First-principles data

Formula	Symmetry	System	Functional	Result
Ga2Os3Fe3	P-4m2, No. 115	-	DFT-r2SCAN	formation energy from the elements 0.0 eV atom⁻¹
MnLiPO4	Cmcm, No. 63	element: Li	r²SCAN+U	average lithium binding energy Eb 3.59 eV atom⁻¹; V_avg for 100% Li extraction 3.59 V; Li-induced volumetric strain with respect to the empty framework 10.5 %; ΔE vs. competing phases (all Li extracted) -47 meV per atom; voltage averaged over the extraction of all lithium 3.59 V
CuMn3Li2As3	Pmmn, No. 59	-	DFT-r2SCAN	net magnetization 0.0 μB per atom
GaKGe	P63/mmc, No. 194	-	DFT-HSE06	calculated band gap 0.7 eV
Zr2In2MgS8	Imm2, No. 44	-	DFT-r2SCAN	formation energy from the elements -1.3 eV atom⁻¹
MnVF6	Imma	-	r²SCAN+U	cell volume per atom 18 Å^3/atom
Sc4ZnGa	P-6m2	-	DFT-r2SCAN	cell volume per atom 20 Å^3/atom
Be5Hf	P6/mmm, No. 191	-	DFT-PBE	net magnetization 0.0 μB per atom
MnICl	C2/m, No. 12	-	r²SCAN+U	cell volume per atom 30 Å^3/atom
V2BO4	F-43m, No. 216	-	DFT-PBE	mass density 5.05 g/cm³; energy above the lowest-energy combination of other phases 68 meV per atom; energy of cohesion 6.39 eV atom⁻¹; Fermi-level density of states 0.11 per eV per atom
Al4MnTh2	Cmcm, No. 63	-	DFT-PBE	net magnetization 0.0 μB per atom
FeNi2Se4	C2/m, No. 12	-	r²SCAN+rVV10	cell volume per atom 18 Å^3/atom
V5SiB2	I4/mcm	-	DFT-PBE	formation energy from the elements -0.7 eV atom⁻¹
Ta2ScGdB6	Pm, No. 6	-	DFT-r2SCAN	mass density 8.94 g/cm³; energy of cohesion 6.88 eV atom⁻¹; Fermi-level density of states 0.22 per eV per atom
FeCo2Ba3O8	P21/m, No. 11	-	r²SCAN+U	mass density 5.99 g/cm³; energy above the lowest-energy combination of other phases 11 meV per atom
BeLiN	P213, No. 198	-	DFT-PBE	modulus of rigidity 84 GPa; Young's modulus 203 GPa